Calculated properties

We ran RPBE on bulk diffusion of H in Ru (remark: the same calculation in r2SCAN missed its lab check) and found that its substitutional hydrogen energy relative to the most stable hydrogen state there is 2.27 eV and its relative energy of interstitial H, referenced to the most stable H state there is 0.00 eV.